Simulation summary

With GGA-PBEsol, we obtain for Zn2Pd3Nb (space group P4/mmm, no. 123) a basal-plane ρλ of 10.67 10⁻¹⁶ Ω m², a ρλ figure of merit for c-axis transport of 13.92 10⁻¹⁶ Ω m², a ν_VRH of 0.324, a vL (polycrystal) of 5.177 km/s, a transverse acoustic velocity vT in polycrystalline form of 2.640 km/s and a Debye temperature ΘD from the average sound velocity of 362.2 K.